| Crystal | Symmetry | System | Method | Result |
|---|---|---|---|---|
| AlN (aluminum nitride) | No. 186 | iron on the aluminum site at the (10-10) inversion domain boundary (IDB*), net charge 0 e | r2SCAN | iron Bader net charge at the nearest site to the fault plane 1.52 e; distance between iron and its closest atom, for Fe on the site nearest the fault plane 1.94 Å; iron Bader net charge away from the fault (bulk-like site) 1.53 e; nearest-neighbor distance of Fe far from the fault 1.956 Å; defect relaxation volume away from the fault, in the bulk-like region 2.6 Å³ |
| NiAl | Pm-3m | Fe migration by the vacancy mechanism, on Al's site, paired with a vacancy of Al | r2SCAN | Bader charge of Fe in the lowest-energy configuration 0.40 e; local magnetic moment on Fe in the most stable configuration 3.03 Bohr magnetons; ground-state relaxation volume -7.0 Å³; d_min(Fe-Ni) in the lowest-energy configuration 2.41 Å; d_min(Fe-Al) in the lowest-energy configuration 2.85 Å |